SevenNet-0 (machine-learned potential) run on tetragonal Mg2Pd3Zn [P4/mmm, #123] (remark: doubtful: it relaxed to a cell whose proportions differ from the given one's by over 8%) finished: C44 = 42.88 GPa, ν (Hill average) = 0.407, longitudinal sound speed in the polycrystalline material = 4.254 km/s, shear sound speed (polycrystalline) = 1.685 km/s, Debye temperature Θ_D from the average sound velocity = 227.4 K
SevenNet-0 (machine-learned potential) run on tetragonal Sr2ScO4 [I4/mmm, #139] finished: C44 = 37.71 GPa, ν (Hill average) = 0.312, longitudinal sound speed in the polycrystalline material = 6.396 km/s, shear sound speed (polycrystalline) = 3.343 km/s, Debye temperature Θ_D from the average sound velocity = 446.9 K
PET-MAD-S 1.6 (machine-learned potential) run on NbSiC2 [R3m] finished: C44 = 68.03 GPa, ν (Hill average) = 0.287, longitudinal sound speed in the polycrystalline material = 8.169 km/s, shear sound speed (polycrystalline) = 4.462 km/s, Debye temperature Θ_D from the average sound velocity = 643.7 K
AM05 run on rhombohedral Cd3Hg2S4Te [R3m, #160] finished: C44 = 8.40 GPa, ν (Hill average) = 0.391, longitudinal sound speed in the polycrystalline material = 3.400 km/s, shear sound speed (polycrystalline) = 1.440 km/s, Debye temperature Θ_D from the average sound velocity = 161.1 K
Stillinger-Weber (force field) run on hexagonal HgZnSe2 [P63mc, #186] finished: C44 = 17.42 GPa, ν (Hill average) = 0.331, longitudinal sound speed in the polycrystalline material = 3.574 km/s, shear sound speed (polycrystalline) = 1.798 km/s, Debye temperature Θ_D from the average sound velocity = 204.5 K
MACE-MPA-0 (machine-learned potential) run on tetragonal VTiCN [P4/nmm, #129] finished: C44 = 137.2 GPa, ν (Hill average) = 0.207, longitudinal sound speed in the polycrystalline material = 8.680 km/s, shear sound speed (polycrystalline) = 5.278 km/s, Debye temperature Θ_D from the average sound velocity = 819.9 K
GGA-PBEsol run on BaSrAuAs [F-43m] finished: C44 = 20.67 GPa, ν (Hill average) = 0.264, longitudinal sound speed in the polycrystalline material = 3.275 km/s, shear sound speed (polycrystalline) = 1.855 km/s, Debye temperature Θ_D from the average sound velocity = 201.3 K
PET-OMat-S+D3(BJ) (machine-learned potential) run on trigonal ScGeTe3 [P-31m, #162] finished: C44 = 12.20 GPa, ν (Hill average) = 0.230
PET-OMat-S (machine-learned potential) run on tetragonal Sc2Te [I4/mmm, #139] finished: C44 = 29.58 GPa, ν (Hill average) = 0.299, longitudinal sound speed in the polycrystalline material = 4.568 km/s, shear sound speed (polycrystalline) = 2.446 km/s, Debye temperature Θ_D from the average sound velocity = 286.5 K
HSE run on CoPtCu [P4/nmm] finished: C44 = -147.9 GPa, highest spin magnetic moment among all atomic sites = 2.203 μB
MACE-MPA-0 (machine-learned potential) run on CaLaIr [I4mm] finished: C44 = 11.72 GPa, ν (Hill average) = 0.314, longitudinal sound speed in the polycrystalline material = 2.832 km/s, shear sound speed (polycrystalline) = 1.474 km/s, Debye temperature Θ_D from the average sound velocity = 160.1 K
PET-OMat-S (machine-learned potential) run on LiLaTe2 [P3m1] finished: C44 = 2.94 GPa, ν (Hill average) = 0.354